Within PBEsol on HSE06 geometries, P on Si's site with added H (charge 0; 1.9 Å into the Si0.75Ge0.25 from the Si0.75Ge0.25/SiO2 interface at the channel's upper face; nearest its centre are P at 1.3 Å, H at 1.3 Å and Si at 1.5 Å) in a stack of HfO2/SiO2 on Si0.75Ge0.25(001) strained to Si (remark: atoms' shifts narrowly missed their lab check; one small model of the interface; the alloy is an ordered stand-in) is found to have an initial-state Si 2p BE with the defect minus that without it, for one atom 3.4 Å from the defect center of -0.13 eV, an initial-state Si 2p BE with the defect minus that without it, for one atom 3.5 Å from the defect center of 0.03 eV, an initial-state O 1s BE with the defect minus that without it, for one atom 3.7 Å from the defect center of 0.04 eV, an initial-state Ge 2p BE with the defect minus that without it, for one atom 3.8 Å from the defect center of -0.45 eV, an initial-state O 1s BE with the defect minus that without it, for one atom 3.8 Å from the defect center of -0.10 eV and an initial-state Ge 2p BE with the defect minus that without it, for one atom 4.1 Å from the defect center of -0.04 eV.